First-principles data

Ra4Te3 [R-3m, #166] / r2SCAN / density: 5.65 g/cm³ / energy above competing phases: 66 meV/atom / cohesive energy: 3.46 eV/atom / states at Fermi level: 0.38 per eV per atom